DFT results

1. Pt8La2P (space group Amm2): TPSS (remark: doubtful: it includes the strain energy of another functional's geometry) formation energy -0.88 eV/atom